amorphous In-Ga-O with In:Ga = 3:1, metal atom (of those within 4 Å) whose 1s level changes most at interstitial H (charge +1) by r2SCAN ΔSCF (remark: not checked against measurements; a learned potential made the glass; without the cell's charged background, about 0.2 eV higher per unit of positive charge; some sites include a lasting rearrangement of the glass) → mean In 3d core-level binding-energy shift over 12 In sites (relative to the In mean in the defect-free film) 0.15 eV, lowest In 3d binding energy shift among 12 In sites with respect to the In average in the defect-free film -0.44 eV, In 3d core-level shift (CLS) from the mean In 3d BE of the defect-free film, maximum across the 12 sites that are In 0.68 eV, In 3d ⟨ΔE_b⟩ over the 4 sites with bonds to 5 O (zero at the mean In binding energy of the film without defects) 0.27 eV, In 3d ⟨ΔE_b⟩ over the 7 sites with bonds to 6 O (zero at the mean In binding energy of the film without defects) 0.11 eV
amorphous InGaZnO4 cooled from the melt at 3 K/ps, In atom (neighbours O at 2.01, 2.02, 2.13, 2.30 and 2.46 Å; nearest metal Zn at 3.18 Å; 3.83 Å from the defect) at interstitial H (charge +1; as a hydroxyl; nearest metals Ga at 2.3 Å, Ga at 2.7 Å, In at 2.8 Å, Zn at 2.9 Å and In at 3.0 Å) by LAK ΔSCF on r2SCAN geometries (remark: not checked against measurements; a learned potential made the glass; includes a lasting rearrangement of the glass; without the cell's charged background, about 0.2 eV higher per unit of positive charge) → In 3d BE shift vs. mean In BE of the defect-free film 0.01 eV
amorphous In2O3, nearest metal to an H on metal at an O vacancy holding one H (charge +1) by LAK ΔSCF on r2SCAN geometries (remark: not checked against measurements; a learned potential made the glass; without the cell's charged background, about 0.2 eV higher per unit of positive charge; some sites include a lasting rearrangement of the glass) → mean In 3d core-level binding-energy shift over 12 In sites (relative to the In mean in the defect-free film) 0.22 eV, lowest In 3d binding energy shift among 12 In sites with respect to the In average in the defect-free film -0.16 eV, In 3d core-level shift (CLS) from the mean In 3d BE of the defect-free film, maximum across the 12 sites that are In 0.55 eV, In 3d core-level binding energy shift relative to the In average in the defect-free film, averaged over the 5 sites bonded to 4 O and 1 H 0.28 eV, In 3d core-level binding energy shift relative to the In average in the defect-free film, averaged over the 7 sites bonded to 5 O and 1 H 0.18 eV
amorphous indium gallium zinc oxide with an atomic ratio of In:Ga:Zn = 3:1:2, In atom (neighbours O at 2.04, 2.05, 2.14 and 2.18 Å; nearest metal Ga at 3.06 Å; 3.31 Å from the defect) at an O vacancy (charge +2; the missing O was bonded to 2 In and 1 Ga; nearest metals Ga at 2.4 Å, In at 2.6 Å, Ga at 3.2 Å, In at 3.3 Å and Zn at 3.4 Å) by LAK ΔSCF on r2SCAN geometries (remark: not checked against measurements; a learned potential made the glass; without the cell's charged background, about 0.2 eV higher per unit of positive charge) → In 3d BE shift vs. mean In BE of the defect-free film 0.52 eV
amorphous indium gallium zinc oxide with an atomic ratio of In:Ga:Zn = 1:3:6, In atom (neighbours O at 2.03, 2.05, 2.13, 2.42, 2.47 and 2.49 Å; nearest metal Zn at 3.19 Å), melt-quench model no. 4, without defects by HSE06 ΔSCF on r2SCAN geometries (remark: not checked against measurements; a learned potential made the glass) → In 3d BE shift vs. mean In BE of the defect-free film 0.24 eV
amorphous indium gallium zinc oxide with an atomic ratio of In:Ga:Zn = 10:1:1, In atom (with a share of the trapped electrons; neighbours O at 2.12, 2.19, 2.20, 2.23 and 2.29 Å; nearest metal Zn at 3.06 Å; 2.15 Å from the defect) at an O vacancy (charge 0; the missing O was bonded to 2 In and 1 Ga; nearest metals Ga at 1.8 Å, In at 2.1 Å, In at 2.6 Å, In at 3.1 Å and In at 3.2 Å) by r2SCAN ΔSCF (remark: not checked against measurements; a learned potential made the glass; it may ionize in a larger cell) → In 3d BE shift vs. mean In BE of the defect-free film -0.39 eV
HfO2 on In-terminated InP(001), In atom (bonded to 2 O at 2.12 to 2.14 Å and 2 P at 2.54 to 2.57 Å; 0.6 Å into the InP from the interface) in a stack by r2SCAN ΔSCF on HSE06 geometries (remark: atoms' shifts narrowly missed their lab check; one small model of the interface) → In 3d BE shift (reference: mean peak position inside the InP) 0.14 eV
amorphous In-Ga-Zn oxide (In:Ga:Zn = 4:2:3), In atom (neighbours O at 2.11, 2.13, 2.20, 2.33 and 2.34 Å; H at 1.81 Å; nearest metal Ga at 2.97 Å; 1.81 Å from the defect) at an O vacancy holding two H (charge 0; as two H on metals; the missing O was bonded to 3 In and 1 Zn; nearest metals Zn at 2.1 Å, In at 2.2 Å, In at 2.3 Å, In at 2.5 Å and Zn at 3.1 Å) by LAK ΔSCF on r2SCAN geometries (remark: not checked against measurements; a learned potential made the glass) → In 3d BE shift vs. mean In BE of the defect-free film -0.08 eV
amorphous In-Ga-Zn oxide (In:Ga:Zn = 2:1:2), In atom (with a share of the trapped electrons; neighbours O at 2.19, 2.29, 2.36 and 2.45 Å; nearest metal Zn at 2.55 Å; 2.69 Å from the defect) at interstitial H (charge -1; as a hydroxyl; nearest metals Zn at 2.5 Å, In at 2.7 Å, Ga at 2.7 Å, Ga at 2.9 Å and Ga at 3.0 Å) by HSE06 ΔSCF on r2SCAN geometries (remark: not checked against measurements; a learned potential made the glass; it may ionize in a larger cell; metals trap two of the electrons, and in HSE06 such forms are almost never as stable as charge +1; includes a lasting rearrangement of the glass; without the cell's charged background, about 0.2 eV higher per unit of positive charge) → In 3d BE shift vs. mean In BE of the defect-free film -0.66 eV
amorphous In-Ga-O with In:Ga = 1:1, In atom (neighbours O at 2.04, 2.06, 2.09 and 2.23 Å; H at 1.87 Å; nearest metal Ga at 3.00 Å; 1.87 Å from the defect) at an O vacancy holding one H (charge +1; as H on metal; the missing O was bonded to 3 In; nearest metals In at 2.0 Å, In at 2.1 Å, In at 2.5 Å, Ga at 3.2 Å and In at 3.5 Å) by HSE06 ΔSCF on r2SCAN geometries (remark: not checked against measurements; a learned potential made the glass; without the cell's charged background, about 0.2 eV higher per unit of positive charge) → In 3d BE shift vs. mean In BE of the defect-free film 0.15 eV
amorphous indium gallium zinc oxide with an atomic ratio of In:Ga:Zn = 1:3:2, In atom (neighbours O at 2.12, 2.12, 2.14, 2.15, 2.17 and 2.36 Å; nearest metal Zn at 3.13 Å), melt-quench model no. 2, without defects by HSE06 ΔSCF on r2SCAN geometries (remark: not checked against measurements; a learned potential made the glass) → In 3d BE shift vs. mean In BE of the defect-free film -0.42 eV
amorphous In-Ga-Zn oxide (In:Ga:Zn = 2:2:1), In atom (neighbours O at 2.12, 2.13, 2.13, 2.14, 2.34 and 2.61 Å; nearest metal Ga at 3.18 Å), defect-free, quenched sample 1 by LAK ΔSCF on r2SCAN geometries (remark: not checked against measurements; a learned potential made the glass) → In 3d BE shift vs. mean In BE of the defect-free film 0.23 eV
amorphous In-Ga-Zn oxide (In:Ga:Zn = 2:1:1), In atom (with a share of the trapped electrons; neighbours O at 2.13, 2.22, 2.26 and 2.29 Å; nearest metal In at 2.87 Å; 1.71 Å from the defect) at an O vacancy (charge 0; the missing O was bonded to 3 In; nearest metals In at 1.7 Å, In at 1.9 Å, In at 2.3 Å, In at 3.1 Å and Ga at 3.3 Å) by HSE06 ΔSCF on r2SCAN geometries (remark: not checked against measurements; a learned potential made the glass) → In 3d BE shift vs. mean In BE of the defect-free film -0.45 eV
amorphous In-Zn-O with In:Zn = 1:5, metal with a share of the trapped electrons at an O vacancy (charge 0) by LAK ΔSCF on r2SCAN geometries (remark: not checked against measurements; a learned potential made the glass; some sites may ionize in a larger cell) → mean In 3d core-level binding-energy shift over 5 In sites (relative to the In mean in the defect-free film) -0.23 eV, lowest In 3d binding energy shift among 5 In sites with respect to the In average in the defect-free film -0.47 eV, In 3d core-level shift (CLS) from the mean In 3d BE of the defect-free film, maximum across the 5 sites that are In 0.05 eV, 1-sigma scatter of the In 3d core-electron binding energy shift (ΔCEBE) across 5 sites where the atom concerned is indium 0.21 eV, mean Zn 2p core-level binding-energy shift over 9 Zn sites (relative to the Zn mean in the defect-free film) -0.10 eV, lowest Zn 2p binding energy shift among 9 Zn sites with respect to the Zn average in the defect-free film -0.52 eV
amorphous In-Ga-Zn oxide (In:Ga:Zn = 4:1:1), In atom (neighbours O at 2.13, 2.13, 2.18, 2.21 and 2.23 Å; H at 1.86 Å; nearest metal Ga at 3.13 Å; 1.86 Å from the defect) at an O vacancy holding one H (charge -1; as H on metal; the missing O was bonded to 3 In and 1 Ga; nearest metals In at 1.6 Å, In at 1.7 Å, In at 2.5 Å, In at 3.3 Å and In at 3.4 Å) by HSE06 ΔSCF on r2SCAN geometries (remark: not checked against measurements; a learned potential made the glass; it may ionize in a larger cell; metals trap two of the electrons, and in HSE06 such forms are almost never as stable as charge +1; without the cell's charged background, about 0.2 eV higher per unit of positive charge) → In 3d BE shift vs. mean In BE of the defect-free film -0.25 eV